Within r2SCAN+rVV10, RbNa2Ge2Br7 (space group Imm2) is found to have an EFG tensor eigenvalue Vzz for Rb of -0.51 ×10²¹ V/m², an EFG asymmetry parameter η at the Rb site of 0.34, a magnitude of e²qQ/h at the Rb site of 1.64 MHz, a highest nuclear quadrupole resonance frequency of rubidium of 0.835 MHz, an EFG tensor eigenvalue Vzz for Na of 0.40 ×10²¹ V/m² and an EFG asymmetry parameter η at the Na site of 0.95.
Ti4Sn2BN (space group P-3m1) was studied in DFT (r2SCAN), where its EFG tensor eigenvalue Vzz for Sn equals -29.8 ×10²¹ V/m², its EFG asymmetry parameter η at the Sn site equals 0.00, its EFG tensor eigenvalue Vzz for B equals 0.09 ×10²¹ V/m², its EFG asymmetry parameter η at the B site equals 0.00, its magnitude of e²qQ/h at the B site equals 0.088 MHz and its highest nuclear quadrupole resonance frequency of boron equals 0.044 MHz.